Calculated properties

## alpha-aluminium fluoride [R-3c, No. 167], hydrogen in an interstitial position
DD-RSH-CAM results
closest hydrogen–fluorine distance, charge state +1: 1.10 angstrom
closest hydrogen–fluorine distance, charge state 0: 2.22 angstrom
closest hydrogen–aluminum distance, charge state -1: 1.73 angstrom

## rutile magnesium fluoride [P4₂/mnm, No. 136], hydrogen dopant on a fluorine site
DFT-HSE06 results
closest hydrogen–fluorine distance, charge state +2: 1.11 angstrom
Δr(H) from the lattice site, q = +2: 2.12 angstrom